amorphous In-Zn-O with In:Zn = 2:1, In atom (bonded to 5 O; 3.42 Å from the defect) at an O vacancy (charge +2; the missing O was bonded to 3 In; nearest metals In at 2.0 Å, In at 2.5 Å, In at 3.4 Å, In at 3.5 Å and In at 3.7 Å)
functional: r2SCAN
remark: not checked against measurements; a learned potential made the glass; without the cell's charged background, about 0.2 eV higher per unit of positive charge; with the core hole its sign may differ
initial-state In 1s binding-energy shift (relative to its element's mean in the defect-free film): -0.19 eV
initial-state In 1s binding-energy shift (relative to the same atom without the defect): -0.08 eV

non-crystalline In2O3, In atom (bonded to 5 O; to 6 O without the defect; 2.81 Å from the defect) at an O vacancy holding one H (charge +1; as H on metal; the missing O was bonded to 4 In; nearest metals In at 2.0 Å, In at 2.3 Å, In at 2.4 Å, In at 2.8 Å and In at 4.0 Å)
functional: r2SCAN
remark: not checked against measurements; a learned potential made the glass; without the cell's charged background, about 0.2 eV higher per unit of positive charge; with the core hole its sign may differ
initial-state In 1s binding-energy shift (relative to its element's mean in the defect-free film): 0.05 eV
initial-state In 1s binding-energy shift (relative to the same atom without the defect): 0.08 eV

amorphous In-Zn-O with In:Zn = 5:1, In atom (bonded to 5 O; 3.49 Å from the defect) at interstitial H (charge -1; as H on metal; nearest metals In at 1.9 Å, In at 1.9 Å, In at 3.2 Å, In at 3.2 Å and In at 3.5 Å)
functional: r2SCAN
remark: not checked against measurements; a learned potential made the glass; usually not the lowest form at this charge; includes a lasting rearrangement of the glass; without the cell's charged background, about 0.2 eV higher per unit of positive charge; with the core hole its sign may differ
initial-state In 1s binding-energy shift (relative to its element's mean in the defect-free film): 0.23 eV
initial-state In 1s binding-energy shift (relative to the same atom without the defect): -0.05 eV

amorphous InGaZnO_x (In/Ga/Zn molar ratio 4/1/1), In atom (bonded to 6 O; 3.70 Å from the defect) at an O vacancy holding one H (charge +1; as H on metal; the missing O was bonded to 3 In; nearest metals In at 2.1 Å, In at 2.2 Å, In at 2.9 Å, In at 3.7 Å and In at 3.7 Å)
functional: r2SCAN
remark: not checked against measurements; a learned potential made the glass; without the cell's charged background, about 0.2 eV higher per unit of positive charge; with the core hole its sign may differ
initial-state In 1s binding-energy shift (relative to its element's mean in the defect-free film): -0.34 eV
initial-state In 1s binding-energy shift (relative to the same atom without the defect): -0.01 eV

InGaZnO4 (amorphous, low density, 5.53 g/cm³), In atom (bonded to 6 O; 3.59 Å from the defect) at interstitial H (charge +1; as a hydroxyl; nearest metals Zn at 2.4 Å, Ga at 2.7 Å, Zn at 2.8 Å, Ga at 2.8 Å and Zn at 2.9 Å)
functional: r2SCAN
remark: not checked against measurements; a learned potential made the glass; without the cell's charged background, about 0.2 eV higher per unit of positive charge; with the core hole its sign may differ
initial-state In 1s binding-energy shift (relative to its element's mean in the defect-free film): -0.36 eV
initial-state In 1s binding-energy shift (relative to the same atom without the defect): -0.04 eV

amorphous InGaZnO_x (In/Ga/Zn molar ratio 2/1/3), In atom (bonded to 5 O; 3.77 Å from the defect) at interstitial H (charge +1; as a hydroxyl; nearest metals Zn at 2.4 Å, Zn at 2.4 Å, In at 2.5 Å, In at 2.6 Å and In at 2.7 Å)
functional: r2SCAN
remark: not checked against measurements; a learned potential made the glass; without the cell's charged background, about 0.2 eV higher per unit of positive charge; with the core hole its sign may differ
initial-state In 1s binding-energy shift (relative to its element's mean in the defect-free film): 0.01 eV
initial-state In 1s binding-energy shift (relative to the same atom without the defect): 0.11 eV

amorphous In-Ga-Zn oxide (In:Ga:Zn = 3:1:1), In atom (bonded to 6 O; 3.86 Å from the defect) at an O vacancy holding one H (charge +1; as H on metal; the missing O was bonded to 1 In and 2 Ga; nearest metals Ga at 1.9 Å, Ga at 2.2 Å, In at 2.8 Å, In at 3.4 Å and In at 3.5 Å)
functional: r2SCAN
remark: not checked against measurements; a learned potential made the glass; without the cell's charged background, about 0.2 eV higher per unit of positive charge; with the core hole its sign may differ
initial-state In 1s binding-energy shift (relative to its element's mean in the defect-free film): -0.08 eV
initial-state In 1s binding-energy shift (relative to the same atom without the defect): 0.12 eV

amorphous InGaZnO_x (In/Ga/Zn molar ratio 2/3/1), In atom (with a share of the trapped electrons; neighbours O at 2.31, 2.39, 2.41 and 2.45 Å; nearest metal Ga at 3.32 Å; 2.78 Å from the defect) at interstitial H (charge -1; as a hydroxyl; nearest metals Zn at 2.4 Å, Ga at 2.6 Å, In at 2.7 Å, In at 2.8 Å and Ga at 3.0 Å)
functional: r2SCAN
remark: not checked against measurements; a learned potential made the glass; it may ionize in a larger cell; metals trap two of the electrons, and in HSE06 such forms are almost never as stable as charge +1; without the cell's charged background, about 0.2 eV higher per unit of positive charge; with the core hole its sign may differ
initial-state In 1s binding-energy shift (relative to its element's mean in the defect-free film): 0.07 eV
initial-state In 1s binding-energy shift (relative to the same atom without the defect): -0.32 eV